Simulation summary

orthorhombic Si2CN4 (silicon carbodiimide nitride) (#41), Mo(i) center; DD-RSH-CAM (remark: a lower state may be missing; the carriers may be the host's own; a charge may not be stable; a further charge may be stable; this method missed its lab check); lowest stable charge: -4 e
tetragonal Nb4N3 (#139), interstitial Cd (Cd(i)) diffusion; r2SCAN; Bader charge of Cd (in the lowest state): -0.63 e; magnetic moment of Cd (in the lowest state): 0 μB; relaxation volume (in the lowest state): 18.2 Å³; shortest Cd-Nb distance (in the lowest state): 2.47 Å; shortest Cd-N distance (in the lowest state): 3.09 Å
Ni(CH3CH(CH2)CH3)Cl adsorbed on Al-terminated Ni2Al3(10-11); RPBE//rev-vdW-DF2 (remark: the same calculation in rev-vdW-DF2 missed its lab check); formation energy (against Ni(s), CH4(g), HCl(g) and H2(g)): 1.02 eV
rock salt magnesium oxide, H(i)–N(O) center, charge -1, spin 1/2, about Cs symmetry, nucleus: Mg with 1 H at 1.88 Å and 6 O at 2.08 to 2.19 Å, 1.88 Å from the atom with the most spin, mean of 2 alike; HSE06 (remark: this charge is never the stable one); quadrupole coupling eQVzz/h of ²⁵Mg: -1.67 MHz; field-gradient asymmetry η: 0.63; net spin on the atom (in its Voronoi cell): -0.001 electrons; net s spin on the atom (in its PAW sphere): -0.001 electrons; net d spin on the atom (in its PAW sphere): 0.002 electrons
HCOOH on Ir(111) at an initial Cp coverage of 1.9 nm⁻², 1.61 nm² cell; optB88-vdW//rev-vdW-DF2 (remark: the same calculation in rev-vdW-DF2 missed its lab check on clean surfaces; the layer has a lower arrangement that the search missed; the clean surface's cell may differ in width); change in adsorption energy from the clean surface (positive if weaker): 0.13 eV
bare C-type (bixbyite) In2O3(111), etch step *InCl2 + HCl(g) → *InCl2-Cl + H (on 1 O) (HCl splitting its H-Cl bond; once the site has reacted with 2 HCl), 1.78 nm² cell; rev-vdW-DF2//r²SCAN+rVV10 (remark: not checked against measurements; other bonds change too; the product isn't quite the equation's; the reference surface relaxed to a lower form); reaction energy (from the separated reactants to the product): -1.02 eV
gallium zinc oxide (amorphous, 2 Ga per 1 Zn), Zn atom (bonded to 4 O; 3.51 Å from the defect) at interstitial H (charge -1; as H on metal; nearest metals Ga at 1.5 Å, Ga at 3.3 Å, Zn at 3.3 Å, Ga at 3.3 Å and Ga at 3.4 Å); LAK on r²SCAN geometries (remark: such values missed their lab check; a learned potential made the glass; usually not the lowest form at this charge; includes a lasting rearrangement of the glass); quadrupole coupling C_Q of ⁶⁷Zn: 31.1 MHz
cubic yttrium oxide, Zr(Y)–Al(Y) center, charge +1, C1 symmetry, local vibrational mode: the 2nd highest of 2 found about its light atoms, mostly of atoms other than the defect's Al; r2SCAN (remark: its lab check passed, but had no case like this; the structure may be metastable in r2SCAN); harmonic wavenumber: 656 cm-1; harmonic wavenumber (¹⁸O in place of ¹⁶O at an O 1.82 Å from the defect's Al): 639 cm-1
wurtzite aluminum nitride, N(i)–N(i) center, charge -1, spin 1/2, about C1 symmetry; DD-PBE0 on HSE06 geometries; net spin on all the Al atoms: 0.08 electrons; net spin on all the N atoms: 0.92 electrons
SiCl4* → SiCl3* + Cl* on tetragonal MoSi2(112), Si-terminated, 4.0 N(CH3)2 nm⁻² precoverage, 1.24 nm² cell; optB88-vdW//rev-vdW-DF2 (remark: the same calculation in rev-vdW-DF2 missed its lab check on clean surfaces' barriers; the barrier may be too low, as DFT didn't follow the whole path); activation barrier from the adsorbed reactant: 0.84 eV; energy of the transition state relative to the gas-phase reactant: 0.32 eV
gallium zinc oxide (amorphous, 1 Ga per 2 Zn), Zn atom (bonded to 4 O; to 5 O without the defect; 3.73 Å from the defect) at interstitial H (charge -1; as H on metal; nearest metals Zn at 1.6 Å, Zn at 1.6 Å, Ga at 3.0 Å, Zn at 3.5 Å and Zn at 3.6 Å); r2SCAN (remark: not checked against measurements; a learned potential made the glass; usually not the lowest form at this charge; includes a lasting rearrangement of the glass; without the cell's charged background, about 0.2 eV higher per unit of positive charge; with the core hole its sign may differ); initial-state Zn 1s binding-energy shift (relative to its element's mean in the defect-free film): 0.21 eV; initial-state Zn 1s binding-energy shift (relative to the same atom without the defect): 0.23 eV
diamond cubic silicon, Zn(Si) center; DD-RSH-CAM (remark: a further charge may be stable); highest stable charge: 0.00 e
indium gallium oxide (amorphous, 3 In per 1 Ga), In atom (bonded to 5 O; to 6 O without the defect; 2.38 Å from the defect) at an O vacancy holding two H (charge +2; as one H on metal and a hydroxyl; the missing O was bonded to 3 In and 1 Ga; nearest metals Ga at 2.0 Å, In at 2.1 Å, In at 2.2 Å, In at 2.4 Å and In at 3.6 Å); HSE06 on r²SCAN geometries (remark: such values missed their lab check, which had only other elements; a learned potential made the glass); quadrupole coupling C_Q of ¹¹⁵In: -110 MHz
In-Ga-Zn oxide (amorphous, 1:2:1 metal atomic ratio), Ga atom (bonded to 4 O; 3.77 Å from the defect) at interstitial H (charge +1; as a hydroxyl; nearest metals In at 2.6 Å, Zn at 2.7 Å, In at 2.8 Å, Zn at 2.9 Å and In at 3.0 Å); LAK on r²SCAN geometries (remark: such values missed their lab check; a learned potential made the glass); quadrupole coupling C_Q of ⁷¹Ga: 21.9 MHz
Ge(111), with one F on each top Ge atom, etch step (*Ge)GeF3 + H2O(g) → *GeH + GeF3(OH)(g) (H2O breaking the last Ge-Ge back bond; once the site has reacted with 2 F2), 1.25 nm² cell; rev-vdW-DF2//r²SCAN+rVV10 (remark: r2SCAN+rVV10 missed its lab check on barriers; a higher saddle may lie on the way; an adsorbed atom starts beneath the surface; may include the relief of strain in an etched pit; other bonds change too); reverse barrier (from the adsorbed products): 0.60 eV
wurtzite gallium nitride, Be(Ga)–As(N) center, charge +1, Cs symmetry, local vibrational mode: the 7th highest of 7, in a phonon gap; r2SCAN (remark: its lab check passed, but had no case like this; the structure may be metastable in r2SCAN; the structure changed as it relaxed); isotope shift of the harmonic wavenumber (¹⁵N in place of ¹⁴N at an N 1.71 Å from the defect's Be): -4.1 cm-1
HfO2 with an interfacial layer of SiO2 on Si0.5Ge0.5(001) strained to match silicon, Si atom (bonded to 1 F at 1.60 Å, 1 O at 1.65 Å, 1 Si at 2.32 Å and 1 Ge at 2.33 Å; bonded to the added F; 0.8 Å into the Si0.5Ge0.5 from the Si0.5Ge0.5/SiO2 interface at the channel's upper face) at a Si dangling bond (backed by one Ge, one O and one Si) with added F (charge 0; 0.2 Å into the Si0.5Ge0.5 from the Si0.5Ge0.5/SiO2 interface at the channel's upper face) in a stack; HSE06 (remark: one small model of the interface; the alloy is an ordered stand-in); intrinsic-atomic-orbital (IAO) charge of Si (ground state): 1.14 e
rock salt ZnO with Sn on 4.17% of the cation sites and compensating vacancies on 4.17% of the cation sites, stress-free, one quasi-random Zn44Sn2O48 cell; r²SCAN+rVV10 (remark: this method missed its lab check); energy relative to the wurtzite phase: 70.7 meV per formula unit
monoclinic HfO2 (P21/c), Nb on Hf's site next to Sc on Hf's site, charge 0, atom: Sc with 7 O at 2.06 to 2.27 Å, part of the defect; r2SCAN; Bader charge of Sc (ground state): 2.12 e
substitutional B on an Si site at the coincidence interface between Pnma NiSi(010) and Ta-terminated WC-type TaN(0001), one solute atom per 1.42 nm², matched at 5:19 surface cells, rotated by 7.4°, TaN strained by 3.5% and -3%; r2SCAN (remark: this method missed its lab check; an idealized interface, with no sites tried inside the TaN; the host has moments that may be an artifact; the conductor would break within itself first); Rice-Wang change in the work of separation per solute atom (negative if embrittling) (solute on the TaN fracture surface): -0.16 eV; change in the work of separation per area (solute on the TaN fracture surface): -0.02 J/m²
cubic Mo3Si (trimolybdenum silicide) (#223), vacancy-assisted Ir migration, on Mo's site, paired with a vacancy of Mo; optB86b-vdW on r²SCAN geometries (remark: not checked against measurements; an upper bound; activation energies built on it missed their lab check); migration barrier (along [010]): 2.83 eV; upper bound on the migration barrier (in all three dimensions): 2.91 eV; top of the highest hop in which the guest moves (above the lowest guest-vacancy pair): 1.99 eV
stibnite (antimony trisulfide), N(S) center, on the 4c site with 3 Sb neighbours at a mean 2.75 Å, in the growth that favours it most, with chemical potentials relative to the elements of -1.03 eV for N and -0.53 eV for S; r²SCAN+rVV10 with HSE06 band edges (remark: a lower state may be missing; an unsure finite-size correction; not checked against measurements); formation energy with Fermi level at valence band top (charge +5): 0.69 eV
TeO2 with an amorphous structure, reaction Te-O + NH3 → Te-NH2 + H-O of one molecule with one Te-O bond, at one 1.95 Å bond picked for a low transition state, with the attacked Te bonded to 4 O, and the leaving O to 2 Te at an angle of 134° to the bond; r²SCAN+rVV10 (remark: a learned potential made the glass); zero-point correction to the energy of the molecule beside the bond before it reacts (relative to the free gas and the empty glass): 0.14 eV
homogeneous gas-phase protolytic reaction between TaCl5 and CH3SH producing Ta(CH3S)Cl4 and HCl; transition-state theory with Eckart tunneling on ωB97M-V//ωB97X-D3(BJ) (remark: this method missed its lab check on rates); log10 of the reaction probability per collision (100 °C, high-pressure limit): -8.6; log10 of the reaction probability per collision (200 °C, high-pressure limit): -7.8; log10 of the reaction probability per collision (300 °C, high-pressure limit): -7.3; log10 of the reaction probability per collision (400 °C, high-pressure limit): -6.9